DFT results

When the aqueous cleavage of the Si-O bond of Si(OSiH3)2(SiH3)-OSiH3 (a cluster model of silicon's native oxide) by acid hydrolysis with H3O⁺ (3 further explicit waters, etchant at 1 mol/L, an alternative to the lowest path found, direct path with no adduct) is calculated with ωB97M-V/C-PCM//B3LYP-D4 (remark: this method missed its lab check; probably too high, as the hydronium must stay beside the bond), the Gibbs energy barrier at 25 °C (largest rise from the reactants or any minimum reached first) is 114.4 kJ/mol.

We ran r2SCAN+rVV10 on the reaction O-Sn(NMe2)3* + OH → O-Sn(NMe2)2(OH)* + NMe2 (ligand's substitution by a radical; following O-H* + Sn(NMe2)4 → O-Sn(NMe2)3* + HNMe2; the grafted Sn is bonded to one O of the surface) on α-cristobalite SiO2(101) with 4.9 single silanols per nm² (1.63 nm² cell) (remark: the saddle may be that of another motion) and found that its Bader charge of the reacting Sn atom at the transition state is 2.31 e, its Bader charge of the reacting N atom at the transition state is -0.86 e and its Bader charge of the reacting O atom at the transition state is -1.20 e.